Computed values

crystal, system, theory, nearest-neighbor Ni-Si distance (charge state +2) [Å], "Ni displacement from the ideal lattice site, charge state +2 [Å]", nearest-neighbor Ni-Si distance (charge state +1) [Å], "Ni displacement from the ideal lattice site, charge state +1 [Å]", nearest-neighbor Ni-Si distance (charge state 0) [Å], "Ni displacement from the ideal lattice site, charge state 0 [Å]"
4H-silicon carbide, "Ni on the C site, site 2a, first coordination shell 4 × Si, average site–Si distance 1.89 Å", HSE06, 2.12, 1.32, 2.10, 0.26, 2.05, 0.31